Calculated properties

## triclinic C12H18Cd2Cl4N6Se2 (space group P-1, No. 2)
vdW-DF3-opt2 results
remark: doubtful
directionally averaged hole effective mass (harmonic mean): 2.913 mₑ

## AgCuCdSiTe4 (space group I-4)
mTASK results
directionally averaged hole effective mass (harmonic mean): 0.285 mₑ